We ran RPBE//r²SCAN+rVV10 on initially bare Mo(110), after adsorbing 3.6 Br per nm² (0.84 nm² cell) (remark: r2SCAN+rVV10 missed its lab check on level shifts) and found that its work function (WF) is 4.13 eV and its shift in work function (ΔΦ) caused by the surface modification is -0.25 eV.